Simulation summary

DFT-PBEsol predicts that CuLaS₃Sn (P2₁/m) (under biaxial strain of +2% in the (001) plane) has a distance from copper to the furthest atom in its first coordination sphere of 2.492 Å and a relative change in the (001) interplanar spacing of -2.303 %.